Calculated properties

| crystal | symmetry | system | theory | remark | result |
|---|---|---|---|---|---|
| Ir(111) surface with a 1/4 ML (2×2) oxygen overlayer in fcc hollow sites | - | S atom (bonded to 4 F, and to Ir of the surface) of intact adsorbed SF4, coverage 0.98 × 10¹⁴ cm⁻² | r2SCAN+rVV10 | at best metastable, as a reacted form is lower | distance from S to its nearest bonded F neighbour 1.57 Å; longest S-F bond distance 1.65 Å; bond length between adsorbate S and surface Ir 2.23 Å; height above the topmost non-hydrogen atom of the adsorbate-free surface 1.2 Å |
| 2H-MoSe2 | P63/mmc | Sc on Mo's site | DD-RSH-CAM | - | d_min(Sc–Se), q = -3 2.59 Å; Sc off-site displacement, q = -3 0.01 Å |
| monoclinic zirconium oxide | - | Niᵢ, charge state +2, free-carrier scattering neglected, defect concentration 1 × 10²⁰ cm⁻³, T = 300 K, RTA | HSE06 (partly with r2SCAN force constants) + T-matrix and Boltzmann transport | the same calculation in r2SCAN missed its lab check on dopants that give free carriers; the defect's scattering is probably a little low; the host's anharmonic force constants fit less well than usual | frequency up to which the spectral thermal conductivity integrates to 50% of κ_lat 2.7 THz; phonon MFP at 50% thermal conductivity accumulation 27 nm |
| α-aluminium oxide | R3̄c, no. 167 | La_{Al}, total spin moment of 2 μB in the +2 charge state and 1 μB in the +1 charge state | HISS + one-dimensional multiphonon theory with HSE06 coupling | the carrier changes its orbital on the way; from an extrapolated curve; such values missed their lab check badly, and real capture can be far faster | direct multiphonon hole capture cross-section at 300 K, charge state +1 2.9e-19 cm² |
| interstitial oxygen in amorphous indium gallium zinc oxide (In:Ga:Zn = 2:1:2) | - | site hosting a peroxide anion at net defect charge 0, cation–O distances 1.88 Å (Ga) and 2.24 Å (In) for one atom, 2.19 and 2.24 Å (both In) for the other | DFT-HSE06 | a learned potential made the glass; not checked against measurements, and a related check on crystals missed; one site in one model; includes a lasting rearrangement of the glass | trap level Et − Ev (0/2-) 1.45 eV |
| hydroxylated β-Ga₂O₃(010) surface (5.8 terminal OH nm⁻², 5.8 bridging OH nm⁻²) | - | reaction O-H* + GaBr3 → O-GaBr2* + HBr (first ligand exchange), A = 1.37 nm² per surface cell | RPBE//r2SCAN+rVV10 | not checked against measurements | pre-reaction adsorption energy, negative when bound -0.43 eV; energy of the separated products relative to the separated reactants 0.15 eV; E(separated products, best site found) − E(separated reactants) -0.07 eV; E_rxn with the gaseous product still adsorbed, relative to the separated reactants 0.16 eV; energy cost of desorbing the gaseous product from the surface -0.01 eV |
| the aqueous cleavage of the Zn-O bond of Zn(OH)(H2O)2-OGa(OH)2(H2O) (a cluster model of an oxide of In, Ga, Zn or Sn, such as IGZO or ITO) by HF2⁻ | - | 3 further explicit waters, etchant at 1 mol/L, an alternative to the lowest path found, a path on which the metal first binds the new group | ωB97M-V/C-PCM//B3LYP-D4 | this method missed its lab check; the metal has fewer neighbors than in many solids, so may react far more easily than its film; the metal may hold too few waters; ωB97M-V's barriers on metals are below measured ones; forms with a further bridge, which can be much lower, were left out | ΔG‡ at 25 °C (maximum rise in G from the reactants or any prior minimum) 27.6 kJ mol⁻¹ |
| amorphous In-Ga-Zn-O (In:Ga:Zn = 3:1:1) | - | O atom (bonded to 1 In, 1 Ga and 2 Zn; 2.57 Å from the defect) at an O vacancy with one H 3.6 Å away (charge -1; as H on metal; the missing O was bonded to 2 In and 1 Zn; the metals nearest to the vacant site are In at 1.6 Å, In at 2.1 Å, In at 2.2 Å, Zn at 2.6 Å and Zn at 3.1 Å) | DFT-r2SCAN | not checked against measurements; a learned potential made the glass; it may ionize in a larger cell; metals trap two of the electrons, and in HSE06 such forms are almost never as stable as charge +1; without the cell's charged background, about 0.2 eV higher per unit of positive charge; with the core hole its sign may differ | initial-state oxygen 1s core-electron binding energy minus its mean value in the film without defects 0.18 eV; O 1s BE shift (initial state only, same atom, defective minus pristine) 0.17 eV |
| TiN(111) with a full NH adlayer extending the nitrogen sublattice | - | surface Ti atom (bonded to 5 N, and to N of the adsorbate; 1.1 Å below the adsorbate-free surface's top heavy atom; one of 2 alike) beside adsorbed atomic N, coverage 1.08 × 10¹⁴ cm⁻² | r2SCAN on r2SCAN+rVV10 geometries | an idealized termination; a bond of the surface opens | Bader effective charge of titanium in the ground state 1.92 e; atoms-in-molecules (AIM) charge on Ti with the core vacancy present and its charge counted 1.57 e |
| cleavage of CHCNH₂* into CHCNH* and H* on Al/Cu-terminated η2-CuAl(001) (setting with b shortest and a longest) | - | - | RPBE//rev-vdW-DF2 | not checked against measurements | ΔE_rxn (species adsorbed separately) 0.15 eV |
| silicon-rich amorphous SiN:H containing 13 at.% hydrogen (modeled as Si₅₂N₅₆H₁₆) | - | one He atom, at one cell's bottleneck, in a ring of 6 Si and 6 N atoms, centred 1.89 Å from the nearest atom of the undisturbed glass, closest contact He to N 2.14 Å | rev-vdW-DF2 on r2SCAN+rVV10 geometries | not checked against measurements; the glass is a bond-switching model | Ea for permeation (highest transition state on the easiest route through the glass vs. the free gas) 1.30 eV; ETS − E_min for diffusion (TS: highest point of the easiest path through the glass, min: lowest-energy site) 1.24 eV |
| amorphous oxide of In and Zn in the atomic ratio 1:5 | - | O atom (bonded to 4 Zn; 3.49 Å from the defect) at two interstitial H from a split H2 (charge 0; as one H on metal and a hydroxyl; the metals nearest to either H are Zn at 1.6 Å, Zn at 2.4 Å, Zn at 2.5 Å, In at 2.6 Å and In at 2.7 Å) | DFT-r2SCAN | such values missed their lab check; a learned potential made the glass; includes a lasting rearrangement of the glass | oxygen-17 quadrupolar coupling C_Q 1.51 MHz; EFG tensor asymmetry 0.72 |
| tetragonal hafnium orthosilicate | I4₁/amd, no. 141 | W_{Si} | DD-RSH-CAM | - | d_min(W–O), q = -1 1.92 Å; W off-site displacement, q = -1 0.00 Å; d_min(W–O), q = -4 1.87 Å; W off-site displacement, q = -4 0.45 Å |
| one Sb adatom at the triangular-microfaceted B step of the Ru(0001) surface | - | - | transition-state theory on RPBE with PBEsol's prefactor | the same calculation in r2SCAN+rVV10 missed its lab check on barriers | terrace diffusion hop rate per path at 25 °C 4.4e+08 s⁻¹; terrace diffusion hop rate per path at 100 °C 2.4e+09 s⁻¹; terrace diffusion hop rate per path at 250 °C 1.6e+10 s⁻¹; terrace diffusion hop rate per path at 400 °C 4.6e+10 s⁻¹ |
| tetragonal niobium trialuminide | I4/mmm, no. 139 | Hf diffusing by the vacancy mechanism, Al-site species + V_Al pair, chemical-potential range cut off by elemental precipitation or spontaneous vacancies, stability against other compounds not imposed | DFT-r2SCAN | this method missed its lab check; an upper bound; diffusion in real samples may be far faster | Ea for diffusion, equilibrium cv, Nb-rich 2.97 eV; Ea for diffusion, equilibrium cv, Al-rich 3.61 eV |
| reaction HfH(Cp)* → HfH* + (Cp)* on Hf/N-terminated HfN(100) | - | - | rev-vdW-DF2 | this method puts whole depositions too far uphill | ΔE_rxn (species adsorbed separately) 1.29 eV |
| amorphous In-Ga-Zn-O (In:Ga:Zn = 5:1:3) | - | O atom (bonded to 2 In and 2 Zn; 2.98 Å from the defect) at interstitial H (charge -1; as H on metal; nearest metals Zn at 1.7 Å, In at 1.9 Å, Zn at 2.6 Å, In at 3.2 Å and In at 3.3 Å) | HSE06 on r2SCAN geometries | such values missed their lab check; a learned potential made the glass; usually not the lowest form at this charge; includes a lasting rearrangement of the glass | oxygen-17 quadrupolar coupling C_Q -2.35 MHz |
| the aqueous reaction HF + Si(OH)(GeH3)2(SiH3) → SiF(OH)(GeH3)(SiH3) + GeH4 | - | undissociated molecules at 1 mol/L in pure water, no explicit solvent | DLPNO-CCSD(T)/CBS//B3LYP-D4 plus ωB97M-V/SMD solvation | checked against only a few measurements; the continuum hydrates HF too weakly | Gibbs free energy of reaction at 25 °C -112.5 kJ mol⁻¹ |
| rhombohedral germanium monotelluride | R3m, no. 160 | polar rhombohedral, shear system (101̄1)[1̄21̄0], other five stress components relaxed | DFT-PBEsol | past the peak, where the crystal may have given way | true (Cauchy) shear stress when sheared by 3.9% 0.93 GPa |
| aqueous-phase rupture of the Ge–O linkage in Ge(OH)F₂-OSiH₃, a cluster mimicking the oxide on SiGe, by the HF₂⁻ anion | - | 1 M etchant, 3 more waters treated explicitly, associative channel | LC-ωPBE-D3(BJ)/SMD//B3LYP-D4 | this method missed its lab check; the change with temperature is unreliable | log10(k_Eyring/s⁻¹) per bond at 80 °C with 1 mol/L etchant 6.3 |
| alpha-cristobalite SiO₂ (101) surface carrying 4.9 × 10¹⁴ single silanols/cm² | - | band of the antisymmetric N-C stretch of CH3 bonded to N (3 modes per cell) at the reacting site after the step Ge-O-H* + Hf(NMe2)4 → Ge-O-Hf(NMe2)3* + HNMe2 (earlier: GeCl4 binds at O-H and loses Cl as HCl, then H2O replaces the grafted group's Cl with OH, releasing HCl (three times)), in-plane cell area of 1.6 nm² | DFT-PBEsol | such values missed their lab check in r2SCAN+rVV10; the product may have lower forms | intensity-weighted band centre (harmonic) 1167 cm⁻¹ |
| gallium(III) arsenide | - | (Hᵢ + N_{As}) complex, total spin moment of 0 μB in the +1 charge state and 1 μB in the 0 charge state | DFT-r2SCAN | such values missed their lab check | structural relaxation energy of the q = +1 state from the atomic positions of the q = 0 state 0.41 eV; HR factor, q = +1, starting at the q = 0 geometry 27; effective phonon energy at charge +1, +1/0 configuration coordinate 15 meV; structural relaxation energy of the q = 0 state from the atomic positions of the q = +1 state 0.33 eV; HR factor, q = 0, starting at the q = +1 geometry 20; effective phonon energy at charge 0, +1/0 configuration coordinate 16 meV |
| [Cu(C₃H₄N₂)₂(OH)(H₂O)₂]+ in water | - | square pyramidal, doublet, ligand bound by 2 ring N, protonated at ring N ×2; ligand, in any protonation state: pyrazole | B3LYP-D4/C-PCM with no outer waters | - | shortest bond length from Cu to the ligand's ring N 2.002 Å; longest bond length from Cu to the ligand's ring N 2.015 Å; bond length R(Cu–OH) 1.910 Å; shortest Cu–OH2 bond length 2.085 Å; Cu–H2O bond length (max) 2.423 Å |
| Rh(111)-supported Ti3 cluster | - | lowest total energy among the structures sampled, no cluster-surface reaction | DFT-PBEsol | the same calculation in r2SCAN+rVV10 missed its lab check | −E_form per atom of the adsorbed cluster, relative to isolated adatoms (positive = stable) -0.24 eV; formation energy per atom relative to the bulk metal -1.03 eV; cluster binding energy per atom with respect to atoms in vacuum (> 0 if bound) 6.85 eV |
| Sn diffusion along the coincident-site Rh(111)/SiO₂(0001) heterointerface (O-terminated α-quartz SiO₂) | - | 13:4 supercell match, relative rotation 13.9°, with the strain (-1.5% and -1.5%) applied to SiO₂ | DFT-PBEsol | the same calculation in r2SCAN missed its lab check; an idealized interface; metastable, as the host can rebuild around the defect; may depend on the cell's width | activation energy difference relative to bulk diffusion, along the easiest direction -1.02 eV; Qgb,min − Q_bulk + E_seg -1.98 eV |
| α-calcium difluoride | - | Hᵢ, charge -1, Oh symmetry | PBEsol at r2SCAN's lattice | - | average H–F bond length over 8 bonds to the defect H 2.498 Å |
| polar orthorhombic (Pca21) Hf0.5Zr0.5O2 with Al on 12.5% of the cation sites and Mo on 6.25% of the cation sites | - | stress-free, one quasi-random Hf13Zr13Al4Mo2O64 cell, lowest unconstrained path found for polarization reversal in 32 formula units | r2SCAN+rVV10 | the saddle is unconfirmed | cell volume per cation at the saddle point 34.42 Å³; calculated Eg (at the transition state) 2.2 eV |
| Aurivillius-phase SrBi2Ta2O9 | Cmc21 | Er on Bi's site | r2SCAN with HSE06 band edges | - | lower limit of the stable charge states 0.00 e |
| 2×1-reconstructed clean Si(001) surface at −3.0% biaxial in-plane strain | - | neutral Pb atom on Si's site, A = 2.22 nm² per surface cell | r2SCAN+rVV10 | this method missed its lab check | E(top layer) − E(layer 9) -1.96 eV; ΔE_seg (L9 → L2), <0 favourable -0.64 eV; third-layer segregation energy between the dimer rows, referenced to the ninth layer, negative if favourable -0.41 eV; segregation energy to the 3rd atomic layer from the 9th, under a dimer row (negative = energetically favored) -0.36 eV; E_seg, 9th → 4th layer, between dimer rows (negative if favorable) -0.33 eV; segregation energy to the 4th atomic layer from the 9th, under a dimer row (negative = energetically favored) 0.03 eV |
| α-Ga2O3 (R-3c) with Cl on 1.04% of the O sites (6.5×10²⁰ cm⁻³) | - | periodic array of neutral dopants, at the undoped r2SCAN lattice, no spin-orbit coupling | LAK on r2SCAN geometries | the same calculation in HSE06 missed its lab check | EF relative to the VB edge 4.714 eV; conduction-electron optical mass m_opt 0.378 mₑ; bare plasma energy 1.54 eV |
| bixbyite indium sesquioxide | - | Fᵢ, defect charge -1, C3 point symmetry | DFT-r2SCAN | - | mean bond length d_F–In from the defect F to its 3 nearest In atoms (80-atom host supercell, 1×1×1 k-mesh) 2.219 Å; total magnetic moment (spin contribution) 0 μ_B |
| TiO₂ (rutile, P4₂/mnm, clean (110) surface) | - | ligand transfer O* + SF4 → O-SF3* + F*, which hands F to a top Ti atom (originally bonded to 5 O), surface area of 1.15 nm² per cell | r2SCAN+rVV10 | sensitive to the slab's thickness | r(F–Ti) for the newly formed bond, product 1.77 Å; r(S–O) for the newly formed bond, product 1.73 Å |